DFT results

Task: estimate the PBEsol result for sodium oxide (Fm-3m) (pressurized to 5 GPa).
Answer: isotropic shear modulus μ (Hill approximation) 37.98 GPa, VRH-averaged elastic modulus E 96.49 GPa, c11 132.1 GPa, c12 39.06 GPa and c44 33.16 GPa

Q: What does PBEsol give for RbO3Br (R3m) (-0.5% biaxial strain in the (0001) plane) (remark: without LO-TO splitting)?
A: The highest-frequency Γ mode without LO–TO splitting is 772 1/cm.